When the (100) facet of Heusler SnTiFe2 (Fm-3m) (a half layer of Fe termination above TiSn) is calculated with DFT-r2SCAN, the directionally averaged tensile surface stress is 1.7 N/m.

We ran DFT-r2SCAN on the (0001) facet of Sn3AgZr5 (P63/mcm) (a half layer of Zr2Ag termination above Zr3Sn3) and found that its directionally averaged tensile surface stress is 1.4 N/m.

When the (100) facet of MoHfSi (Pnma) (Si termination above Mo) is calculated with DFT-r2SCAN, the directionally averaged tensile surface stress is 2.9 N/m.

We ran DFT-r2SCAN on the (001) facet of ScAsSe (Pnma) (Sc termination above Se) and found that its directionally averaged tensile surface stress is -0.3 N/m.

When the (100) facet of AuTi3H3 (Pm-3n) (a half layer of TiH termination above Ti2AuH2) is calculated with DFT-r2SCAN, the directionally averaged tensile surface stress is 1.5 N/m.

We ran DFT-r2SCAN on the (100) facet of Ni7Si8 (P2/m) (a half layer of Ni termination above Ni and Si) and found that its directionally averaged tensile surface stress is -0.4 N/m.

When the (001) surface of Zr3Fe (C2/m) (ending in Zr over Zr and Fe) is calculated with DFT-r2SCAN, the directionally averaged tensile surface stress is 0.9 N/m.

We ran DFT-r2SCAN on the (31-2) facet of Al8Mo3 (C2/m) (Al8Mo3 termination above Al8Mo3) and found that its directionally averaged tensile surface stress is 3.1 N/m.

We ran DFT-r2SCAN on the (100) facet of GaIrY (Pnma) (Y termination above Ga) and found that its directionally averaged tensile surface stress is 1.8 N/m.

When the (013) facet of Al2Sr3Si2 (Immm) (Sr termination above Al) is calculated with DFT-r2SCAN, the directionally averaged tensile surface stress is 0.3 N/m.

When the (10-1) facet of CaAsO3 (P-1) (As termination above O) is calculated with DFT-r2SCAN, the directionally averaged tensile surface stress is 0.3 N/m.

When the (001) facet of Ru2ScSr6O12 (C2/m) (O termination above 2 O) is calculated with DFT-r2SCAN, the directionally averaged tensile surface stress is 1.3 N/m.

We ran DFT-r2SCAN on the (001) facet of PdNi7Si8 (P-1) (Ni3PdSi4 termination above Ni4Si4) and found that its directionally averaged tensile surface stress is 0.1 N/m.

When the (10-10) facet of Al5O8 (P63mc) (a half layer of O termination above O) is calculated with DFT-r2SCAN, the directionally averaged tensile surface stress is 1.3 N/m.

When the (011) facet of FeHo2C4 (Ibam) (C termination above HoC) is calculated with DFT-r2SCAN, the directionally averaged tensile surface stress is -0.2 N/m.

When the (110) facet of VTaB3 (Cmcm) (Ta termination above V) is calculated with DFT-r2SCAN, the directionally averaged tensile surface stress is 2.9 N/m.

We ran DFT-r2SCAN on the (100) facet of Sn2Mg2Ba (P4/nmm) (Sn2Mg2Ba termination above Sn2Mg2Ba) and found that its directionally averaged tensile surface stress is 0.4 N/m.

We ran DFT-r2SCAN on the (101) surface of LaPd2SbP (P4/nmm) (ending in La over PdP) and found that its directionally averaged tensile surface stress is 0.5 N/m.

When the (010) facet of HgCs3Br5 (Pnma) (Cs termination above Br) is calculated with r²SCAN+rVV10, the directionally averaged tensile surface stress is -0.1 N/m.

When the (100) facet of Ta5Sb4 (I4/m) (Sb termination above Ta) is calculated with DFT-r2SCAN, the directionally averaged tensile surface stress is 0.8 N/m.

When the (110) facet of AuCuSc2 (Fm-3m) (AuCuSc2 termination above AuCuSc2) is calculated with DFT-r2SCAN, the directionally averaged tensile surface stress is 1.9 N/m.

We ran r²SCAN+rVV10 on the (100) surface of Cs4PbO3 (P21) (ending in Cs over Cs and O) and found that its directionally averaged tensile surface stress is 0.0 N/m.

We ran DFT-r2SCAN on the (010) surface of La2Rh5B4 (Fmmm) (ending in half a plane of La2Rh over 2 B) and found that its directionally averaged tensile surface stress is 1.6 N/m.

When the (110) facet of YSi3 (I4/mmm) (a half layer of YSi2 termination above Si) is calculated with DFT-r2SCAN, the directionally averaged tensile surface stress is 1.2 N/m.

We ran DFT-r2SCAN on the (001) facet of SrKPO4 (Pnma) (Sr termination above 2 O) and found that its directionally averaged tensile surface stress is -0.2 N/m.

When the (010) surface of Na3Mn2SbO6 (C2/m) (ending in NaMn over 2 O) is calculated with r²SCAN+U, the directionally averaged tensile surface stress is 1.0 N/m.

When the (001) surface of TaRu (P4/mmm) (ending in half a plane of Ru over Ta) is calculated with DFT-r2SCAN, the directionally averaged tensile surface stress is 2.5 N/m.

When the (111) facet of vacancy-ordered double perovskite Cs2TeBr6 (CsBr3 termination above Te) is calculated with r²SCAN+rVV10, the directionally averaged tensile surface stress is 0.0 N/m.

When the (100) facet of Sc6BiS4 (Cmcm) (Sc6BiS4 termination above Sc6BiS4) is calculated with DFT-r2SCAN, the directionally averaged tensile surface stress is 0.2 N/m.

When the (11-24) facet of PdSmSb (P63/mmc) (PdSmSb termination above PdSmSb) is calculated with DFT-r2SCAN, the directionally averaged tensile surface stress is 1.0 N/m.

We ran DFT-r2SCAN on the (101) facet of AgCaSb (Pnma) (Sb termination above Ca) and found that its directionally averaged tensile surface stress is 0.5 N/m.

When the (001) facet of AlAg3Ca3 (C2/m) (CaAg termination above Ca) is calculated with DFT-r2SCAN, the directionally averaged tensile surface stress is 0.2 N/m.